Calculated properties

WRuCuAl (Pmmm), at p = 5 GPa by r²SCAN -> density of states within about 0.2 eV of the Fermi level 0.406 states/eV per atom, mean Fermi velocity 5.622 10⁵ m/s
InAlO₃ (C2/m) by GGA-PBEsol -> mean electron mass 0.25 m_e
TaWTiN₃ (P-62m) by r²SCAN (remark: doubtful: it includes the strain energy of another functional's geometry) -> energy of formation -1.18 eV/atom
InAlPAs (R3m), +2% biaxial strain in the (10-10) plane by GGA-PBEsol -> lattice constant a 4.052 Å, lattice constant c 20.50 Å, density 4.164 g/cm³, mean distance to the nearest neighbour 2.488 Å, shortest distance from As to its first shell of neighbours 2.478 Å, longest distance from As to its first shell of neighbours 2.588 Å
Ga4TeSeS2, sheet by PBEsol+D3(BJ) (remark: doubtful) -> mean electron mass 0.43 m_e
SnReS₂Se₂ (P3m1) by PBE+D3(BJ) -> energy of formation -0.15 eV/atom
ilmenite-type MgGeO3 (R-3), +0.75% uniaxial strain along [11-20] by LDA -> mean transverse strain -0.202 %
GeZr₂O₆ (Immm) by SevenNet-0 (machine-learned potential) -> volume 10.8 Å³/atom
Au2BiAsO8 (C2), +2% uniaxial strain along [100] by PW91 (remark: doubtful) -> hole mass (harmonic mean over directions) 4.481 m_e
SnCl₂ (P-3m1) by rVV10 -> bulk modulus 20 GPa; vs observed: SnCl2 (Pnma): bulk modulus 31 GPa
LaPbAlTiO₆ (F-43m) by GGA-PBE -> calculated smallest direct gap 2.751 eV
InB₃Sb₄ (Pmm2) by PET-OMAD-S (machine-learned potential) -> volume 21.1 Å³/atom